Computed values

PET-OMAD-S (machine-learned potential) predicts that a neutral zirconium monovacancy in ZrTi2N3 in P-3m1 (relative to the pure elements, supercell of 48 atoms) has an E_form of 3.20 eV.

PBEsol gives a neutral P vacancy (next to 2 Ga and 2 In) in In3GaP2As2 in P-4m2 (32-atom cell, from the pure elements) an E_form of 2.36 eV.

PBEsol predicts that neutral interstitial boron in ScGe3 in Cmcm (32-atom simulation cell, Sc-rich chemical potentials) has an E_form of 1.31 eV.

PET-OMat-S (machine-learned potential) gives neutral interstitial cesium in Cs2PdCuCl6 in I4/mmm (relative to the pure elements, supercell of 30 atoms) an E_form of -0.56 eV.